Computed values

Within GGA-PBEsol, trigonal TiSi3C4 (P3m1, #156) is found to have a bulk modulus of 204 GPa.

Sc2Co4BCSi2 (Amm2) was studied in HSE, where its bulk modulus equals 209 GPa.

Within HSE12s, SrLaPt2Sb2 (P-3m1) is found to have a bulk modulus of 79 GPa.

Within GGA-PBEsol, tetragonal Cu4Sb (I4/m, #87) is found to have a bulk modulus of 130 GPa.